HSE06 run on near-interface Si dangling bond (back bonds to two Si, one O) with S added, HfO₂/SiO₂ on Si(001), bottom interface Si(001)/SiO₂, no. 4, 0.5 Å on the Si side (remark: one site in one model; the site was built around H, so may be tight; a lower structure may be missing; its depth differs with its charge; not checked against measurements) finished: passivation reaction energy (negative if exothermic) exchanging atoms with orthorhombic S8 (Fermi level at mid-gap of Si) = -1.27 eV, ΔE_pass for H₂S → H₂ passivation (exothermic < 0), E_F at midgap of Si = -0.84 eV
ωB97X-D3(BJ) run on the transition state of the gas-phase oxidative addition RhCl3 + CH4 → RhH(CH3)Cl3, triplet path finished: C···H separation in the bond undergoing cleavage = 2.37 Å, order of the breaking carbon-hydrogen bond from Mayer analysis = 0.02, length of the forming Rh–C bond = 2.02 Å, Mayer bond order of the incipient Rh···C bond = 1.01, length of the forming Rh–H bond = 1.53 Å, Mayer bond order of the incipient Rh···H bond = 0.82
transition-state theory on RPBE with PBEsol's prefactor run on a single W adatom at a close-packed step of Nb(110) (remark: the same calculation in r2SCAN+rVV10 missed its lab check on barriers; the adatom is metastable, as it's lower once it enters or rearranges the surface; the slab's magnetism may be an artefact) finished: downhill hop rate across the step edge, per path, 25 °C = 8.5e-20 s⁻¹, downhill hop rate across the step edge, per path, 100 °C = 1.7e-13 s⁻¹, downhill hop rate across the step edge, per path, 250 °C = 2.4e-06 s⁻¹, downhill hop rate across the step edge, per path, 400 °C = 0.023 s⁻¹
optB88-vdW//rev-vdW-DF2 run on dissociation of adsorbed Si₂H₆ into adsorbed SiH₃SiH₂ and H on Si-precovered Ru(101̄5) (5.9 Si atoms per nm²), slab cell with a surface area of 1.35 nm² (remark: the same calculation in rev-vdW-DF2 missed its lab check on clean surfaces' barriers) finished: saddle-point energy with respect to the gaseous reactant = -3.08 eV
r2SCAN+rVV10 run on bare, unpassivated (101̄0) AlN, F atom (bonded to Al of the surface) of reacted hexafluoroacetylacetone (enol) (split into C5H2F5O2 (on Al and N) and F (on Al)), surface concentration Γ = 1.08 nm⁻² (remark: other products may be lower) finished: distance from adsorbate F to the bonded surface Al atom = 1.68 Å, height z (z = 0 at the top heavy atom of the adsorbate-free surface) = 1.7 Å
RPBE//r2SCAN+rVV10 run on hydroxylated (0001) surface of hexagonal La₂O₃ with 10.0 OH groups per nm², reaction O-TaCl4* + H2O → O-TaCl3(OH)* + HCl (co-reactant's ligand exchange; following O-H* + TaCl5 → O-TaCl4* + HCl; the grafted Ta is bonded to two O of the surface; one surface proton has also moved), in-plane supercell area 1.20 nm² (remark: r2SCAN+rVV10 missed its lab check on barriers; a lower path may exist; the saddle may be that of another motion) finished: E_a, largest rise from a local minimum to a saddle point = 0.61 eV, apparent activation energy (TS relative to the separated reactants) = 0.42 eV, reverse barrier (from the adsorbed state) = 0.76 eV, energetic span δE, max(E_j − E_i) with state j after state i, desorption included = 0.61 eV
LAK on r2SCAN geometries run on am-Ga₂O₃, O atom (bonded to 3 Ga; 3.53 Å from the defect) at interstitial H (charge +1; as a hydroxyl; nearest metals Ga at 2.3 Å, Ga at 2.3 Å, Ga at 2.5 Å, Ga at 2.5 Å and Ga at 3.1 Å) (remark: such values missed their lab check; a learned potential made the glass) finished: C_Q(¹⁷O) = 4.49 MHz
r²SCAN run on amorphous Ga-Zn-O with Ga:Zn = 1:2, O atom (bonded to 2 Ga and 1 Zn; 2.82 Å from the defect) at an O vacancy holding one H (charge +1; as H on metal; the missing O was bonded to 1 Ga and 3 Zn; nearest metals Ga at 1.8 Å, Zn at 2.0 Å, Zn at 2.3 Å, Zn at 3.1 Å and Ga at 3.4 Å) (remark: such values missed their lab check; a learned potential made the glass; includes a lasting rearrangement of the glass) finished: C_Q(¹⁷O) = 4.82 MHz, EFG asymmetry parameter η = 0.19
HSE06 run on zincblende Si₀.₅Ge₀.₅, Mnᵢ defect, an ordered alloy, charge +1, spin 2, about C3v symmetry, nucleus: Si with 1 Mn at 2.40 Å and 4 Ge at 2.40 to 2.47 Å, 2.4 Å from the atom with the most spin (remark: the isotropic part lacks core polarization) finished: ²⁹Si A-tensor principal component of least magnitude = 16.3 MHz, intermediate-magnitude principal value of the ²⁹Si hyperfine tensor = 16.3 MHz, largest-magnitude principal value of the ²⁹Si hyperfine tensor = 20.4 MHz
r²SCAN run on a-InGaZnO (In:Ga:Zn = 10:1:1), O atom (bonded to 2 In and 1 Ga; 2.51 Å from the defect) at interstitial H (charge -1; as H on metal; nearest metals In at 1.8 Å, In at 2.6 Å, In at 2.9 Å, In at 3.0 Å and In at 3.1 Å) (remark: such values missed their lab check; a learned potential made the glass; the structure isn't a minimum in HSE06; usually not the lowest form at this charge) finished: C_Q(¹⁷O) = 5.52 MHz, EFG asymmetry parameter η = 0.32
r2SCAN ΔSCF on r2SCAN+rVV10 geometries run on hydroxyl-covered monoclinic HfO₂(1̄11) with OH densities of 2.3 nm⁻² (terminal) and 2.3 nm⁻² (bridging), O atom (in Cl2OV; bonded to V, and to Hf of the surface) of the adsorbed product of the step O-H* + VOCl3 → O-VOCl2* + HCl, surface concentration Γ = 0.76 nm⁻² (remark: not checked against measurements; the product may have lower forms) finished: E_B(O 1s) − E_B(O 1s, O bonded to V in VOCl₃ gas) = -2.68 eV, O 1s BE shift, initial-state part (reference: O bonded to V in gas-phase VOCl₃) = -1.25 eV, O 1s core-level shift minus its initial-state part, relative to O bonded to V in gas-phase VOCl₃ = -1.43 eV
r2SCAN+rVV10 run on antipolar Pbca phase of HfO₂ with La substituted on 12.5% of the cation sites and 3.12% of the O sites vacant for charge compensation, on a (001) polar-phase template at -2% epitaxial strain, in its own energetically favored orientation, one Hf₂₈La₄O₆₂ quasirandom configuration (remark: not checked against measurements; the polar phase is strongly distorted) finished: energy relative to the polar orthorhombic Pca2_1 film = -34.2 meV per formula unit